1. γ′-PtFe3N: HSE06 largest spin moment on one atom 2.989 μB
2. AsOF (Cc), Ge substitutional on As (Ge_As), 1 of 12 replaced: r²SCAN (remark: doubtful: differences from other cells or methods may come from unequal k-meshes, smearings or other settings) largest spin moment on one atom 0.119 μB
3. CsCrTe2 (R-3m), (11-20) surface, 4.1 Å film: PBEsol largest spin moment on one atom 3.103 μB
4. Ga14Se7BiTe13 (P1): r²SCAN (remark: doubtful) largest spin moment on one atom 0.062 μB